DFT results

1. AlN (aluminum nitride) [P63mc, no. 186], ordered alloy with boron at a site fraction x = 1/6 on the aluminum sublattice, B4 parent lattice, cell formula Al5BN6, cell symmetry P31m, total charge 0: r²SCAN (remark: good to about 1 Å³) misfit volume per B solute atom with respect to the pure host -10.0 Å^3